Computed values

anatase (TiO$_{2}$), (N$_{\mathrm{O}}$–Y$_{\mathrm{Ti}}$) defect complex, in its lowest form at each charge | DD-r2SCAN (remark: not checked against measurements) | V$_{rel}$ (q = +1, E$_{F}$ = VBM) 21.3 Å^3 | ΔV$_{rel}$ (q = +1, E$_{F}$ = E$_{C}$) 21.1 Å^3
uncovered (100) face of copper, surface Cu atom (bonded to 8 Cu, and to Cl of the adsorbate; 0.1 Å above the adsorbate-free surface's top heavy atom) beside intact adsorbed SiMe3Cl, coverage 0.99 per nm² | r2SCAN+rVV10 | Cu-Cu bond length (min) 2.52 Å | d$_{max}$(Cu–Cu) 2.55 Å | d(Cu–Cl_ads) 2.55 Å
clean GaAs(110), reaction Ga(CH3)3(g) → Ga(CH3)2* + CH3* (dissociative adsorption; Ga(CH3)2 goes to the As atom and CH3 to the Al atom) at two bonded surface atoms (bare Al and bare As), 1.35 nm² cell | RPBE//r2SCAN+rVV10 (remark: not checked against measurements) | product energy referenced to the separated reactants -0.41 eV
dissociation of adsorbed CCHCO into adsorbed CCHC and O on Ir(100) | RPBE//rev-vdW-DF2 (remark: not checked against measurements) | surface reaction energy ΔE, each adsorbate in its own cell 0.97 eV
gaseous TaCl4(hfac)⁻, doublet, anion of: tetrachloro(hexafluoroacetylacetonato)tantalum | ωB97X-D3(BJ) | θ$_{max}$(Cl–Ta–O) 174 degrees | bond angle ∠(O–Ta–O) 84 degrees
CH$_{3}$CH(CH$_{3}$)OH* decomposition to CH$_{3}$CH(CH$_{2}$)OH* + H* over Mo(110) in the presence of coadsorbed ethylcyclopentadienyl (EtCp) at 2.3 nm⁻², 1.75 nm² cell | optB88-vdW//rev-vdW-DF2 (remark: the same calculation in rev-vdW-DF2 missed its lab check on clean surfaces' barriers) | activation energy from the adsorbed reactant 1.10 eV | transition-state energy relative to the gas-phase reactant 0.34 eV
decomposition of adsorbed SiCl$_{2}$CH$_{3}$ to adsorbed CH$_{3}$ and adsorbed SiCl$_{2}$ on Co/Si-terminated CoSi$_{2}$(110) | rev-vdW-DF2 | stretched C-Si bond length in the TS geometry (bond breaking) 2.25 Å | ν‡ (magnitude of the imaginary frequency, fixed slab) 210 cm⁻¹ | net Bader charge of the adsorbate at the transition state -0.28 e | ZPE(TS) − ZPE(reactant state) -0.03 eV
the reaction Al(acac)(CH3)2* → Al(acac)(CH3)* + CH3* on Al-terminated Ni2Al3(10-11), acac: acetylacetonate | harmonic transition-state theory on RPBE//rev-vdW-DF2 | log10 k$_{fwd}$ (s⁻¹) at 200 °C 7.8 | log10 k$_{fwd}$ (s⁻¹) at 300 °C 8.5 | log10 k$_{fwd}$ (s⁻¹) at 400 °C 9.0 | log₁₀(k_−1/s⁻¹), reverse step, per site with θ = 1 for each reacting adsorbate, T = 300 °C 3.2 | reactive sticking coefficient at 300 °C (log10) -4.6
Si vacancy with added 3 H near the interface of Si$_{2}$N$_{2}$O on Si(001), 3.5 Å into the Si from interface 1 | DFT-HSE06 (remark: one site in one model; includes a wider rearrangement of the stack; not checked against measurements) | energy released on binding 3 free H atoms, E$_{F}$ = E$_{CBM}$ of Si 9.82 eV
aminated monoclinic HfO$_{2}$(001) with 3.8 bridging NH$_{2}$ and 3.8 bridging OH per nm², band of the wag of NH2 bonded to two Hf (mixed with the twist of NH2 bonded to two Hf; 3 modes per cell) at the reacting site before the step N-H* + HfCl4 → N-HfCl3* + HCl, 1.1 nm² cell | r2SCAN+rVV10 | fraction of the band's vibrational character from the assigned motion 74 %
the gas-phase ligand exchange Mo(CH2CHCH2)Cp(CO)2 + SiH(CH3)3 → MoHCp(CO)2 + Si(CH2CHCH2)(CH3)3 | ωB97X-D3(BJ) | reaction entropy ΔS$_{r}$ (298 K, 1 bar) 44.1 J/(mol K) | zero-point vibrational energy contribution to the heat of reaction -7.3 kJ/mol
α-cristobalite SiO$_{2}$(101) with 4.9 single Si-OH groups per nm², reaction O-Cu(dmap)* + H2 → O-CuH* + Hdmap (co-reactant's ligand exchange; following O-H* + Cu(dmap)2 → O-Cu(dmap)* + Hdmap; the grafted Cu is bonded to one O and one OH of the surface; dmap = 1-dimethylamino-2-propoxo), 1.63 nm² cell | transition-state theory on rev-vdW-DF2//r2SCAN+rVV10 (remark: r2SCAN+rVV10 missed its lab check on barriers; the products lie above the transition state; the reference surface relaxed to a lower form) | log10 of the gas-surface reaction rate in s⁻¹ per free site at a reactant gas pressure of 1 Torr and 100 °C -10.8 | log10 of the gas-surface reaction rate in s⁻¹ per free site at a reactant gas pressure of 1 Torr and 200 °C -7.6 | log10 of the gas-surface reaction rate in s⁻¹ per free site at a reactant gas pressure of 1 Torr and 300 °C -5.6 | log10 of the gas-surface reaction rate in s⁻¹ per free site at a reactant gas pressure of 1 Torr and 400 °C -4.1
Cd-doped wurtzite ZnO with Cd on 25% of cation sites, (0001) film at -1% biaxial strain, one quasi-random Zn36Cd12O48 cell, uniform polarization reversal through the layered hexagonal structure | r2SCAN+rVV10 | mean anion displacement between the two polarization states, relative to the cations 1.327 Å | path-averaged Z* per anion -1.98 e
rutile GeO$_{2}$ in P4$_{2}$/mnm, Rh$_{\mathrm{Ge}}$, net spin 1 μB at charge 0 and 0 μB at charge -1 | HISS (remark: such barriers missed their lab check, and real ones can be far lower) | classical electron capture barrier at charge 0 from the configuration coordinate diagram 1.17 eV | electron capture barrier from Marcus theory (initial charge state 0) 1.21 eV | ΔE$_{b}$ for hole capture, q = -1 (classical, from potential energy curves along the configuration coordinate) 0.71 eV | Marcus barrier for valence-band hole capture by the -1 charge state 0.66 eV
clean InP(110) surface after uptake of 1.4 I atoms/nm², reaction HI(g) → I(surface) + 1/2 H2(g), 1.47 nm² cell | r2SCAN+rVV10 (remark: this method missed its lab check on metals) | integral reaction energy at this coverage, averaged from zero coverage -1.15 eV
lone Fe adatom at a square-microfaceted A step on Os(0001) | RPBE (remark: the same calculation in r2SCAN+rVV10 missed its lab check on barriers) | energy barrier for adatom hops across the upper terrace 0.297 eV | step-edge diffusion barrier (hopping along the step's foot) 0.836 eV | interlayer hopping barrier E$_{a}$, upper step edge → lower terrace 0.479 eV | ESB for a descending hop (descent transition state relative to terrace transition state) 0.200 eV
amorphous multicomponent oxide with In, Ga and Zn cations in a mole ratio of 1:1:4, Zn atom (with a share of the trapped electrons; neighbours O at 2.03, 2.14, 2.21 and 2.49 Å; nearest metal Zn at 2.58 Å; 1.62 Å from the defect) at an O vacancy (charge 0; the missing O was bonded to 3 Zn; nearest metals Zn at 1.6 Å, Zn at 1.7 Å, Zn at 2.1 Å, Zn at 3.0 Å and Zn at 3.0 Å) | r2SCAN ΔSCF (remark: not checked against measurements; a learned potential made the glass) | ΔBE(Zn 2p) relative to the Zn mean in the defect-free film -0.11 eV
one Ti atom on substrate-free monolayer 1H-WS$_{2}$ with a W-centred vacancy complex that includes all six S neighbours, three from each face | RPBE on r2SCAN+rVV10 geometries (remark: not checked against measurements; the empty opening is metastable; leaving the opening costs more; this method shows no barrier at that structure) | penetration barrier through the sheet from the most stable site -0.03 eV
the gas-phase abstraction RuF5 + CH3 → RuF4 + CH3F | ωB97M-V//ωB97X-D3(BJ) (remark: this method missed its lab check on activation energies) | activation enthalpy at 298 K (from separated reactants, quintet path) -36.2 kJ/mol
SiH3(NiPr2) adsorbed on a free monolayer of h-BN, coverage 0.74 per nm², intact | HSE06-D3//r2SCAN+rVV10 (remark: not checked against measurements) | electronic adsorption energy ΔE$_{ads}$, exothermic negative -0.54 eV
Ti$_{5}$Si$_{3}$ in P6$_{3}$/mcm, In$_{\mathrm{Si}}$ | RPBE on r2SCAN geometries (remark: not checked against measurements) | In impurity formation energy, referenced to bulk In and bulk Si 2.35 eV
VAl$_{3}$ in I4/mmm, brittle cleavage parallel to the (101) crystallographic plane, D022 structure, cut between atomic planes 0.85 Å apart, with Al outermost on both sides | PBEsol on rescaled r2SCAN geometries (remark: not checked against measurements; may be of another magnetic state) | ideal work of separation to form two surfaces relaxed with (1×1) periodicity 4.48 J m-2 | unrelaxed work of separation (both surfaces combined) 4.54 J m-2 | rigid-block cohesive strength estimated at the separation of maximum traction in r2SCAN 25.6 GPa
Pb2ZrTiO6 in R3m, interstitial Mn | r2SCAN with HSE06 band edges (remark: a lower state may be missing; such peaks were too low in GaN) | emission peak energy for radiative hole capture in charge state +2 2.02 eV
amorphous multicomponent oxide with In, Ga and Zn cations in a mole ratio of 4:2:3, O atom (neighbours Zn at 2.05 Å (which has 4 O), Zn at 2.10 Å (4 O), In at 2.13 Å (3 O), In at 2.16 Å (5 O); 3.5 Å from the defect) at an O vacancy holding one H (charge 0; as H on metal; the missing O was bonded to 3 In and 1 Zn; nearest metals In at 1.9 Å, In at 2.4 Å, Zn at 2.5 Å, In at 2.6 Å and Zn at 3.6 Å) | HSE06 on r2SCAN geometries (remark: not checked against measurements; a learned potential made the glass; it may ionize in a larger cell; this form is never the stable one in HSE06) | ¹⁷O isotropic hyperfine coupling constant -60.0 MHz | ¹⁷O hyperfine principal value (smallest in magnitude) -48.5 MHz | ¹⁷O hyperfine coupling A$_{yy}$ (intermediate-magnitude principal value) -49.1 MHz | ¹⁷O hyperfine coupling A$_{zz}$ (largest-magnitude principal value) -82.3 MHz
Ge(110) with a monolayer of H (one on each outermost Ge atom), etch step (*Ge)(*GeH)2GeF + HF(g) + H2O(g) → (*GeH)2GeF2 + *GeH + H2O(g) (HF breaking the Ge-Ge back bond, with H2O as the proton's relay), 1.36 nm² cell | rev-vdW-DF2//r2SCAN+rVV10 (remark: r2SCAN+rVV10 missed its lab check on barriers; a higher saddle may lie on the way; a lower path may exist) | activation barrier relative to the adsorbed reactants 1.72 eV | transition-state energy relative to the separated reactants 0.83 eV | energy barrier for the back reaction from the adsorbed product complex 0.90 eV
hydroxylated m-ZrO$_{2}$($\bar{1}$11) slab with 4.5 bridge-bonded OH per nm² of surface, C atom (in C6H4N3; bonded to H and 2 C; one of 4 alike) of reacted benzotriazole (split into C6H4N3 (on Zr) and H (on O)), coverage 0.75 per nm² | HSE06 ΔSCF on r2SCAN+rVV10 geometries (remark: not checked against measurements; other products may be lower) | core-level C 1s binding-energy shift (relative to C bonded to H and 2 C in gaseous benzotriazole, a mean over 4 such atoms) -0.95 eV
H-terminated Ge(001)-(2×1), reaction Cl(g) + H* → HCl(g) (abstraction by a radical) at a surface Ge atom, 2.56 nm² cell | HSE06-D3(BJ)//r2SCAN+rVV10 with a ωB97M-V cluster correction (remark: not checked against measurements; the path is probably at a poor site) | reaction energy from separated reactants to separated products -1.38 eV | E$_{rxn}$ with the gaseous product still adsorbed, relative to the separated reactants -1.59 eV | desorption energy of the gaseous product 0.21 eV
uncovered (110) face of tungsten, surface W atom (bonded to 10 W, and to O of the adsorbate; 0.1 Å above the adsorbate-free surface's top heavy atom) beside intact adsorbed H2O2, coverage 0.88 per nm² | r2SCAN ΔSCF on r2SCAN+rVV10 geometries (remark: its lab check passed, but had no case like this; at best metastable, as a reacted form is lower) | W 4f7/2 core-level binding energy relative to E$_{F}$ (calibrated against one experimental peak) 31.40 eV | E$_{B}$(W 4f7/2) − E$_{B}$(substrate W 4f7/2) 0.01 eV | W 4f7/2 BE shift from the substrate line (initial-state part only) 0.16 eV | relaxation contribution to the W 4f7/2 chemical shift with respect to the substrate peak -0.15 eV
Hf(NH$_{3}$)I$_{4}$(ads) → Hf(NH$_{3}$)I$_{3}$(ads) + I(ads) on HfN(100) with mixed Hf/N termination | harmonic transition-state theory on r2SCAN+rVV10//rev-vdW-DF2 (remark: the same calculation in rev-vdW-DF2 missed its lab check on barriers) | log10 k$_{fwd}$ (s⁻¹) at 200 °C 7.6 | log10 k$_{fwd}$ (s⁻¹) at 300 °C 8.5 | log10 k$_{fwd}$ (s⁻¹) at 400 °C 9.1 | log₁₀(k_−1/s⁻¹), reverse step, per site with θ = 1 for each reacting adsorbate, T = 300 °C 10.6
gaseous InCl3(OH2), name: aquatrichloroindium | G0W0@ωB97X-D3(BJ)//ωB97X-D3(BJ) | binding energy of the occupied level numbered 1 from the HOMO, degenerate sets counted once 11.6 eV
the reaction CH2OH* → CHOH* + H* on Al-terminated NiAl(100) | harmonic transition-state theory on r2SCAN+rVV10//rev-vdW-DF2 (remark: the same calculation in rev-vdW-DF2 missed its lab check on barriers) | log10 k$_{fwd}$ (s⁻¹) at 200 °C -3.0 | log10 k$_{fwd}$ (s⁻¹) at 300 °C -0.1 | log10 k$_{fwd}$ (s⁻¹) at 400 °C 1.9 | log₁₀(k_−1/s⁻¹), reverse step, per site with θ = 1 for each reacting adsorbate, T = 300 °C 1.8
acid dissociation [Pd(CH$_{3}$N$_{5}$)(OH)(H$_{2}$O)$_{2}$]⁺ ⇌ [Pd(CH$_{2}$N$_{5}$)(OH)(H$_{2}$O)$_{2}$] + H⁺ in water, ligand, in any protonation state: 5-aminotetrazolate | ωB97M-V/SMD//B3LYP-D4 with no outer waters and a literature proton hydration energy (remark: this method missed its lab check; the method's mean absolute error on like measurements is 4.1 log units) | dissociation constant (pKa, 25 °C) 1.9 | standard-state reaction Gibbs free energy (25 °C) 10.8 kJ/mol